With LAK, we obtain for SnGeSi4O12 (C2) (remark: doubtful: it includes the strain energy of another functional's geometry) an energy of mixing from SnSi2O6 and GeSi2O6 in the C2 structure of 3.110 meV/atom.